- K2FeF6 [I4/mmm]: GGA-PBE magnetic moment per atom 0.44 μB per atom
- LiCrVCl6 [Fdd2]: GGA-PBE magnetic moment per atom 0.67 μB per atom
- BaCu2Si2 [I4/mmm]: r²SCAN magnetic moment per atom 0.00 μB per atom
- silver metatitanate (Ag2TiO3) [Fddd]: r²SCAN magnetic moment per atom 0.00 μB per atom